{"compound": "alpha-MnTe", "system": "ε_biax = +1.6% in the (0001) plane", "method": "GGA-PBE", "out-of-plane strain normal to (0001) [%]": -1.400}
{"compound": "Ga3InTe2Se2", "space_group": "P3m1", "system": "ε_biax = -4.5% in the (0001) plane", "method": "PBE+D3(BJ)", "out-of-plane strain normal to (0001) [%]": 3.208}
{"compound": "Al2GaPAs2", "space_group": "P3m1", "system": "ε_biax = +2% in the (0001) plane", "method": "GGA-PBEsol", "out-of-plane strain normal to (0001) [%]": -0.996}
{"compound": "Fe3CrCo2O8", "space_group": "R-3m", "system": "ε_biax = +1.5% in the (0001) plane", "method": "GGA-PBE", "out-of-plane strain normal to (0001) [%]": -1.201}